With DFT (PBE), we obtain for Ti2N2S [No. 36] a ΔHf of -1.26 eV/atom.
Calculations on Cu2InAlO4 [C2/m] with RPBE (remark: doubtful: it includes the strain energy of another functional's geometry) yield a ΔHf of -1.41 eV/atom.